Se substituting for S (next to 1 Nb and 2 W) in Nb2WMoS8 [Pmm2] (1 in 16) was studied in r²SCAN, where its average DOS within approximately ±0.4 eV of the Fermi level equals 0.397 states/eV per atom. VCrAs2 (vanadium chromium arsenide) [Pmc21, orthorhombic] was studied in r²SCAN, where its average DOS within approximately ±0.4 eV of the Fermi level equals 0.746 states/eV per atom. The neutral H interstitial in SnGe2 (tin germanide) [P3m1, trigonal] (calculated in a cell of 24 atoms) was studied in GGA-PBEsol (remark: doubtful), where its average DOS within approximately ±0.4 eV of the Fermi level equals 0.147 states/eV per atom. A S substitutional on N (site 1 of 4) in Pb3Si3N8 [C2, monoclinic] (6.25% S substitution) was studied in r²SCAN (remark: doubtful), where its average DOS within approximately ±0.4 eV of the Fermi level equals 0.111 states/eV per atom.